Calculated properties

According to DFT-PBEsol, Rb3ScAl2Sb3H3 (R3) has an εs of 10.6.